DFT results

Cs2GeCl3F (space group Pnma), (011) surface; r²SCAN; surface energy: 0.1 J/m²
YHfTaB6 (space group P6mm), (10-13) face; r²SCAN; surface energy: 2.6 J/m²